Calculated properties

At the MACE-MPA-0+D3(BJ) (machine-learned potential) level, the point defect Ca_Ba in BaAgBi [P63/mmc] (substitution level 1/8) shows an energy of substitution of 0.48 eV.
At the rMS-RPBEl level, Sr2VN3(001) surface [C2/c] (18.3 Å slab) shows an E_vac − E_CBM of 1.84 eV.
According to PBEsol, Pd3AuZn4 [P4/mmm] has a calculated bandgap energy of 0.00 eV.
At the r2SCAN+SOC level, Pd5Au7(100) surface [C2/m] (19.3 Å slab) shows a work function Φ of 5.19 eV.
According to r2SCAN+SOC, the point defect Mo_Pt in Pt (substitution level 1/27) has a density of electronic states g(E) within roughly 0.4 eV on either side of the Fermi level of 1.218 states/eV per atom.
At the r2SCAN+rVV10 level, Sc3ZnC [Cmcm] shows a mean atomic volume of 17.9 Å^3/atom.
According to PBEsol, HgZn4S4Se [R3m] has a calculated width of the largest electronic gap close to E_F of 0.801 eV and a calculated energy of the lowest unoccupied state relative to the highest occupied state of 0.801 eV.
According to HSE06, the (101) surface of Hf4FePt [P4/mcc] (4.2 Å film) has a work function Φ of 3.73 eV.